clean Au(111) surface with adsorbed methanol, coverage 0.86 per nm², intact; r2SCAN+rVV10 (remark: the real surface's reconstruction is left out); shortest O_ads–Au_surf bond distance: 2.57 Å; largest-magnitude change in C-O bond length on adsorption (signed): 0.011 Å; largest-magnitude change in O-H bond length on adsorption (signed): 0.005 Å; largest-magnitude change in C-H bond length on adsorption (signed): -0.003 Å